Calculated properties

the aqueous cleavage of the Si-Si bond of SiH2(OH)-Si(SiH3)3 (a cluster model of silicon) by water, 3 further explicit waters, in pure water, direct path with no adduct
functional: PBE0-D3(BJ)/SMD//B3LYP-D4
remark: this method missed its lab check
ΔG of the reactant complex vs. separated reactants (25 °C): 7.3 kJ/mol
G_rel of TS1 (Si-O formation, Si-Si scission, H transfer, T = 25 °C, isolated reactants as zero): 74.3 kJ/mol
relative free energy of the post-cleavage intermediate carrying a new group on its center (25 °C, sum of isolated reactants set to zero): 43.1 kJ/mol
ΔG of the product complex vs. separated reactants (25 °C): -54.1 kJ/mol